| Formula | Space group | Functional | Debye temperature (elastic) [K] |
|---|---|---|---|
| orthorhombic Mg₃RuPd₂InGe₂ | No. 38 | r2SCAN | 304.6 |
| orthorhombic intermetallic Pd₂GaPb₃ | No. 42 | r2SCAN | 158.4 |